{"formula": "monoclinic HfO2", "sg": "P21/c", "case": "In on Hf's site next to interstitial H, charge -1, spin 1/2, about C1 symmetry, nucleus: Hf with 7 O at 2.04 to 2.24 Å, 3.54 Å from the atom with the most spin", "xc": "r²SCAN on HSE06 geometries", "remark": "this charge is never the stable one", "integrated spin magnetization in the atom's Voronoi volume [electrons]": 0.013}